Computed values

We ran RPBE on a dangling bond of N3≡Ga• type near the Al<sub>0.25</sub>Ga<sub>0.75</sub>N(0001)/Al<sub>2</sub>O<sub>3</sub> interface (0.9 Å into the Al0.25Ga0.75N from interface 1, the Ga face, (0001), of Al0.25Ga0.75N against Al2O3, total charge 0, reaction: Ga• + H2 → Ga-H + H) (remark: one path at one site in one model; not checked against measurements) and found that its initial-state energy relative to the isolated neutral dangling bond and gas-phase H<sub>2</sub> is 1.29 eV, its energy of the transition state with respect to the neutral dangling bond plus free H<sub>2</sub> is 1.98 eV, its energy of the final state with respect to the neutral dangling bond plus free H<sub>2</sub> is 1.95 eV and its ΔE(∞), reactants and products each at infinite separation is 1.65 eV.
We ran r2SCAN+rVV10 on a vacuum-separated HfO<sub>2</sub> (100) slab containing 6 cation planes and constructed from the antipolar orthorhombic structure (space group Pbca) (indexed with a = 10.0 Å, b = 5.2 Å, c = 5.0 Å, slab cell relaxed in plane, per-area values normalized to the as-cut area, no adsorbates) (remark: not checked against measurements) and found that its lower principal in-plane strain from the bulk's lattice (positive if tensile) is -0.51 %, its higher principal in-plane strain from the bulk's lattice (positive if tensile) is 1.08 % and its energy gained by relaxing the in-plane lattice is 4.2 meV per cation.
We ran hybrid DFT (HSE06) on substitutional N at the O site in low-density amorphous InGaZnO<sub>4</sub> (ρ = 5.53 g/cm³) (O site originally coordinated by Ga (1.90 Å) and three In (2.25, 2.25 and 2.32 Å)) (remark: a learned potential made the glass; not checked against measurements, and a related check on crystals missed; a single hole may be bound too weakly; one site in one model) and found that its correlation energy U is -0.23 eV.
When the reaction HfCl4 → HfCl3* + Cl* at a full inhibitor layer of 1,3-dimethylimidazol-2-ylidene (bound by IMe → C5H7N2* + ½ H2; 3.4 per nm²), less one molecule per cell, on clean (110) facet of W (1.48 nm² supercell, gas pressure 10 Pa) is calculated with transition-state theory on rev-vdW-DF2//r2SCAN+rVV10 (remark: not checked against measurements; with estimated vibrations), the log10 of the net turnover frequency in s⁻¹ at 150 °C, neglecting competing reactions is 4.2, the log10 of the net turnover frequency in s⁻¹ at 250 °C, neglecting competing reactions is 4.1 and the log10 of the net turnover frequency in s⁻¹ at 350 °C, neglecting competing reactions is 3.4.
We ran HSE06 on r2SCAN geometries on an O atom (bonded to 2 In and 2 Zn; 3.37 Å from the defect) at an O vacancy holding two H (charge +2; as one H on metal and a hydroxyl; the missing O was bonded to 4 Zn; nearest metals Zn at 2.0 Å, Zn at 2.3 Å, Zn at 2.3 Å, Zn at 2.3 Å and Zn at 3.5 Å) in amorphous multicomponent oxide with In, Ga and Zn cations in a mole ratio of 1:1:4 (remark: such values missed their lab check; a learned potential made the glass) and found that its ¹⁷O quadrupolar coupling constant C_Q is -2.23 MHz.
When the reaction [C2F3O2]* + HfCp(NMe2)3 → NMe2* + [C2F3O2]Hf(C5H5)(NMe2)2* (HfCp(NMe2)3 = (cyclopentadienyl)tris(dimethylamido)hafnium) at a full inhibitor layer of CF3COOH (bound by CF3COOH → C2O2F3* + ½ H2; 6.3 per nm²) on clean (0001) facet of Ru (simulation cell cross-section 1.57 nm²) is calculated with rev-vdW-DF2//r2SCAN+rVV10 (remark: not checked against measurements; a surface atom is drawn up, over an unknown barrier; from a constrained structure, not a true saddle; its electronic state is in doubt), the energy of the transition state with respect to the separated reactants is 7.99 eV.
We ran ωB97M-V//ωB97X-D3(BJ) on the gas-phase dissociative electron attachment e⁻ + ScCl2(OiPr) → ScCl2 + OiPr⁻ (remark: not checked against measurements) and found that its thermodynamic energy threshold E<sub>thr</sub> at 0 K is 3.34 eV.
We ran HSE06 ΔSCF on r2SCAN+rVV10 geometries on an F atom (bonded to Mg of the surface) of reacted CF2 (split into CO (with O from the slab, on Mg) and 2 × F (on Mg)) on MgO(100) (clean surface) (coverage 0.71 × 10¹⁴ cm⁻²) (remark: its lab check passed, but had no case like this; other products may be lower) and found that its F 1s XPS peak position on a binding-energy scale zeroed at the adsorbate-free surface's vacuum level and calibrated with one measured line is 686.72 eV.
We ran r2SCAN+rVV10 on the ZrB<sub>2</sub>(0001)/w-Al<sub>0.75</sub>Sc<sub>0.25</sub>N(0001)/ZrB<sub>2</sub>(0001) junction in short circuit with Zr termination of both electrodes (8 cation planes thick, ordered alloy with zigzag chains of the rarer cation, AlB2-type ZrB2 strained to fit the film, abrupt single-domain model, at the interface that the polarization points toward) (remark: not checked against measurements) and found that its number of contacts per unit area between film N and electrode Zr atoms is 2.8 per nm², its length of the shortest contact between nitrogen in the film and zirconium in the electrode is 2.84 Å, its average N(film)–Zr(electrode) contact distance is 2.84 Å, its number of contacts per unit area between film Al and electrode Zr atoms is 25.1 per nm², its length of the shortest contact between aluminum in the film and zirconium in the electrode is 3.03 Å and its average Al(film)–Zr(electrode) contact distance is 3.06 Å.
When the band of the O-H stretch of OH bonded to Si (3 modes per cell) at the reacting site before the step O-H* + MoOCl4 → O-MoOCl3* + HCl on α-cristobalite SiO<sub>2</sub>(101) surface with 4.9 single silanol groups per nm² (supercell cross-section 1.6 nm²) is calculated with rev-vdW-DF2 (remark: not checked against measurements), the I<sub>IR</sub> per cell (E ⊥ surface) is 6.6 km/mol.
We ran DFT (r2SCAN) on nitrogen vacancy near the Si<sub>2</sub>N<sub>2</sub>O/Si(001) interface (interface 2, depth 1.7 Å into a-Si<sub>2</sub>N<sub>2</sub>O, 3 silicon neighbors) (remark: one site in one model; one charge is only metastable; the same calculation in HSE06 missed its lab check) and found that its (0/-1) charge transition level above the Si VBM is 0.87 eV.
When the gas-phase dissociative electron attachment e⁻ + tBu-amd → CH3C(N)NC(CH3)3 + tBu⁻ (parent molecule: the neutral radical of the N,N'-di-tert-butylacetamidinato ligand) is calculated with PBE0-D3(BJ)//ωB97X-D3(BJ) (remark: not checked against measurements), the thermodynamic energy threshold E<sub>thr</sub> at 0 K is 2.91 eV.